{"compound": "Ru(Me-amd)(CO) adsorbed on Ru(10-11)", "system": "Me-amd: N,N'-dimethylacetamidinate", "method": "rev-vdW-DF2", "remark": "close to its periodic image, so may depend on the cell's size", "net QTAIM charge on the adsorbate [e]": -1.08, "work-function difference between the surface with and without the adsorbate, one adsorbate per 0.93 nm² [eV]": -1.10, "highest adsorbate normal-mode frequency (harmonic approximation) [cm-1]": 3070}